Computed values

| Compound | Space group | Case | Theory | Remark | Result |
|---|---|---|---|---|---|
| TiRuSi | Pnma | (010) surface, 3.9 Å film | HSE | - | electronic DOS in a window of about ±0.2 eV centered on the Fermi energy 0.523 states/eV per atom |
| Ga1 H1 Rb1 Sb1 | P3m1 | neutral Rb_i center, supercell size: 36 atoms, reference: pure elements | GGA-PBEsol | doubtful: the k-mesh, or the interpolation on it, may be too coarse | E_form 1.87 eV |
| Ga6 N1 Ta10 | P-31m | Cd_Ga center, site fraction 1/12 | DFT-LDA | doubtful: the average over energy may be far from the value at the Fermi level itself, and can even change the other way | electronic DOS in a window of about ±0.4 eV centered on the Fermi energy 0.447 states/eV per atom |
| HfZrNbN2 | R3m | B substituting for N (next to 3 Hf and 3 Zr), 12.5% B | SG4 | - | electronic DOS in a window of about ±0.4 eV centered on the Fermi energy 0.383 states/eV per atom |
| HfZrO4 | I41/a | - | GGA-PBEsol | - | volume per atom 10.9 A^3/atom |
| B12 Ba1 Y1 | P4/mmm | neutral Y_i center, supercell size: 28 atoms, reference: pure elements | r2SCAN+rVV10+SOC | - | E_form 5.42 eV |
| La1 P2 Rh2 | I4/mmm | - | r2SCAN+SOC | - | electronic DOS in a window of about ±0.4 eV centered on the Fermi energy 0.383 states/eV per atom |
| ordered K0.5Na0.5CuTe | P-3m1 | - | HSE | - | calculated bandgap 1.58 eV |